formula	system	functional	remark	result
near-interfacial (V_O + 2 H) defect in the a-Al2O3/bixbyite In2O3(001) heterostructure	2.4 Å into the bixbyite In2O3 from interface 1	HSE	one site in one model; the passivant doesn't stay bonded at the defect; its depth differs with its charge	net spin moment of the cell at charge +3 1 μ_B; peak single-atom spin from Hirshfeld population analysis, on In, in the +3 charge state 0.18 μ_B
O vacancy with added 2 H near the interface of HfO2 on Si(001)	0.3 Å into the amorphous HfO2 from interface 1, the upper (001) face of Si against HfO2	HSE	one site in one model	net spin moment of the cell at charge +1 1 μ_B; peak single-atom spin from Hirshfeld population analysis, on Si, in the +1 charge state 0.44 μ_B
Sn on In's site beside a vacancy of Se in free-standing monolayer InSe	-	HSE	such sites, shapes and spins missed their lab check	total spin magnetization for charge state +2 1 μ_B; shortest Sn–Se bond length, charge state +2 2.61 Å; Bader charge of the Sn atom in charge state +2 0.54 e; total spin magnetization for charge state +1 0.0 μ_B; shortest Sn–Se bond length, charge state +1 2.68 Å; Bader charge of the Sn atom in charge state +1 0.42 e
an N dangling bond (backed by three Ga) near the interface of Si3N4 on the polar faces of GaN	1.0 Å into the GaN from interface 2, the N face, (000-1), of GaN against Si3N4	HSE	one site in one model; the defect moves or rebonds away from this site	net spin moment of the cell at charge +1 0.00 μ_B; N–Si bond length, the shortest bond of the N atom, in charge state +1 1.775 Å; partial charge of the nitrogen atom from intrinsic atomic orbitals, charge state +1 -0.90 e
regular Si-Si bond with added NH near the interface of SiO2 on Si(001) (model 3)	1.6 Å into the Si from interface 1	HSE	one site in one model	net spin moment of the cell at charge 0 0.00 μ_B
oxygen–nitrogen-vacancy complex, with oxygen on the boron sublattice, in a free-standing hexagonal BN monolayer	-	HSE	the same atoms are lower as another defect; such sites, shapes and spins missed their lab check	total spin magnetization for charge state +1 1 μ_B; shortest O–N bond length, charge state +1 1.35 Å; Bader charge of the O atom in charge state +1 -0.32 e; total spin magnetization for charge state 0 0.0 μ_B; shortest O–N bond length, charge state 0 1.41 Å; Bader charge of the O atom in charge state 0 -0.40 e
O vacancy with added 2 H near the interface of orthorhombic Hf0.5Zr0.5O2(100) on amorphous SiO2	0.3 Å into the orthorhombic Hf0.5Zr0.5O2 from interface 1	HSE	one site in one model	net spin moment of the cell at charge -1 1 μ_B; peak single-atom spin from Hirshfeld population analysis, on Zr, in the -1 charge state 0.49 μ_B
H interstitial near the amorphous HfO2/amorphous InGa3Zn2O8 interface	6.3 Å into the amorphous InGa3Zn2O8 from interface 1, bonded to 1 O at charge +1, bonded to 1 Ga + 1 Zn at charge -1	HSE	one site in one model	net spin moment of the cell at charge -1 0.00 μ_B; H–Ga bond length, the shortest bond of the H atom, in charge state -1 1.594 Å; partial charge of the hydrogen atom from intrinsic atomic orbitals, charge state -1 -0.32 e
a-SiOₓ with x = 1.5 and one extra La atom	charge +2, mean over cells' lowest sites	r²SCAN	the glass is a bond-switching model	net spin moment 1 μ_B
V_O with added N near the a-SiO2/a-InGaZnO4 interface (model 2)	0.5 Å into the amorphous InGaZnO4 from interface 1	HSE	one site in one model	net spin moment of the cell at charge +3 0.00 μ_B; N–O bond length, the shortest bond of the N atom, in charge state +3 1.404 Å; partial charge of the nitrogen atom from intrinsic atomic orbitals, charge state +3 -0.30 e
interstitial H near the Si4O5N2/Si(001) interface	1.9 Å into the amorphous Si4O5N2 from interface 2, bonded to 1 N at charge +1, bonded to 1 Si at charge -1	HSE	one site in one model	net spin moment of the cell at charge 0 1 μ_B; H–Si bond length, the shortest bond of the H atom, in charge state 0 1.455 Å; partial charge of the hydrogen atom from intrinsic atomic orbitals, charge state 0 -0.13 e; peak single-atom spin from Hirshfeld population analysis, on Si, in the 0 charge state 0.50 μ_B
S vacancy with added 2 F near the interface of amorphous SiO2 on monolayer MoS2	1.5 Å into the monolayer MoS2 from interface 1	HSE06+D3(BJ)	one site in one model	net spin moment of the cell at charge 0 0.00 μ_B
a Ga dangling bond (backed by three N) with Ge in place of the Ga near the interface of Al2SiO5 on GaN(0001)	0.8 Å into the GaN from interface 1, the Ga face, (0001), of GaN against Al2SiO5	HSE	one site in one model	net spin moment of the cell at charge +1 1 μ_B; Ge–N bond length, the shortest bond of the Ge atom, in charge state +1 1.897 Å; partial charge of the germanium atom from intrinsic atomic orbitals, charge state +1 0.99 e; peak single-atom spin from Hirshfeld population analysis, on Ge, in the +1 charge state 0.49 μ_B
N dangling bond (backed by two Si) with added H near the interface of SiO2 on Si3N4	0.4 Å into the amorphous Si3N4 from interface 1	HSE	one site in one model	net spin moment of the cell at charge 0 0.00 μ_B
Co interstitial inside the layer of free-standing monolayer 2H-WSe2	-	HSE	the same atoms are lower as another defect; the spin is unsure; such sites, shapes and spins missed their lab check	total spin magnetization for charge state +1 2 μ_B
threefold-coordinated C atom (Si_3≡C•) near the interface of SiO2 on polar 4H-SiC faces	0.9 Å into the 4H-SiC from interface 2, the C face, (000-1), of 4H-SiC against SiO2	HSE	one site in one model	net spin moment of the cell at charge 0 1 μ_B; C–Si bond length, the shortest bond of the C atom, in charge state 0 1.837 Å; partial charge of the carbon atom from intrinsic atomic orbitals, charge state 0 -0.82 e; peak single-atom spin from Hirshfeld population analysis, on C, in the 0 charge state 0.60 μ_B
interstitial H near the interface of Al2O3 on GaN(0001)	2.5 Å into the GaN from interface 1, the Ga face, (0001), of GaN against Al2O3, bonded to 1 N at charge +1, bonded to 2 Ga at charge -1	HSE	one site in one model; its depth differs with its charge	net spin moment of the cell at charge +1 0.00 μ_B; H–N bond length, the shortest bond of the H atom, in charge state +1 1.008 Å; partial charge of the hydrogen atom from intrinsic atomic orbitals, charge state +1 0.26 e
Co interstitial inside the layer of free-standing monolayer 2H-WS2	-	HSE	the same atoms are lower as another defect; such sites, shapes and spins missed their lab check	total spin magnetization for charge state 0 3 μ_B; shortest Co–S bond length, charge state 0 2.08 Å; Bader charge of the Co atom in charge state 0 0.59 e
an O vacancy with added 2 H near the interface of amorphous HfO2 on monolayer WSe2	2.0 Å into the amorphous HfO2 from interface 1	HSE06+D3(BJ)	one site in one model	net spin moment of the cell at charge 0 0.00 μ_B
interstitial H near the interface of amorphous HfO2 on amorphous InGaZnO4	1.0 Å into the amorphous InGaZnO4 from interface 2, bonded to 1 O at charge +1, bonded to 1 Hf + 2 Zn at charge -1	HSE	one site in one model	net spin moment of the cell at charge -1 0.00 μ_B; H–Zn bond length, the shortest bond of the H atom, in charge state -1 1.72 Å; partial charge of the hydrogen atom from intrinsic atomic orbitals, charge state -1 -0.56 e
free-standing BiOCl monolayer with Bi at the Cl site	-	HSE	such sites, shapes and spins missed their lab check	total spin magnetization for charge state +2 0.0 μ_B; total spin magnetization for charge state 0 2 μ_B; total spin magnetization for charge state -1 1 μ_B; total spin magnetization for charge state -2 0.0 μ_B
O-vacancy defect near the interface between Al2O3 and Al0.25Ga0.75N(0001)	0.8 Å into the amorphous Al2O3 from interface 1, the Ga face, (0001), of Al0.25Ga0.75N against Al2O3, at a site bonded to 2 Al + 1 Ga	HSE	one site in one model	net spin moment of the cell at charge +2 0.00 μ_B; minimum Al–Al distance across the vacancy (q = +2) 3.42 Å
free-standing GaTe monolayer with Al at the Ga site	-	HSE	such sites, shapes and spins missed their lab check	total spin magnetization for charge state +1 1 μ_B; shortest Al–Ga bond length, charge state +1 2.55 Å; Bader charge of the Al atom in charge state +1 1.83 e; total spin magnetization for charge state 0 0.0 μ_B; shortest Al–Ga bond length, charge state 0 2.49 Å; Bader charge of the Al atom in charge state 0 1.87 e
an O vacancy with added Cl near the interface of amorphous HfO2 on amorphous In2O3	1.0 Å into the amorphous HfO2 from interface 1	HSE	one site in one model	net spin moment of the cell at charge +1 0.00 μ_B; Cl–In bond length, the shortest bond of the Cl atom, in charge state +1 2.566 Å; partial charge of the chlorine atom from intrinsic atomic orbitals, charge state +1 -0.22 e